r²SCAN on r²SCAN+rVV10 geometries run on Pca2_1 ZrO2 (100) slab in vacuum (6 cation layers), polar axis c, 1×2 cell, bare, doped with 2 N for O and 1 O vacancy per 51 Å² cell, dopants in the outermost cation layer (remark: not checked against measurements; the doped film is only metastable) finished: E_sol (NH3 in, H2O out) = 2.955 eV per N, change in vacuum-level offset upon doping (face nearer the dopants minus far face) = -0.59 eV
LDA on r²SCAN+rVV10 geometries run on M-phase (P21/c) HfO2 (001) film with 6 layers of metal ions and vacuum on both sides, 2×1 cell, bare, doped with 2 N for O and 1 O vacancy per 53 Å² cell, dopants in the outermost cation layer (remark: not checked against measurements) finished: E_sol (NH3 in, H2O out) = 2.394 eV per N, change in vacuum-level offset upon doping (face nearer the dopants minus far face) = -0.09 eV
r²SCAN on r²SCAN+rVV10 geometries run on freestanding (101)-oriented tetragonal Hf0.5Zr0.5O2 (P42/nmc) thin film with a thickness of 6 cation layers, indexed on a 3.6 × 3.6 × 5.2 Å cell, Hf and Zr in alternate planes, bare, doped with 2 N for O and 1 O vacancy per 45 Å² cell, dopants in the outermost cation layer (remark: not checked against measurements; the doped film is only metastable) finished: E_sol (NH3 in, H2O out) = 2.572 eV per N, change in vacuum-level offset upon doping (face nearer the dopants minus far face) = 0.22 eV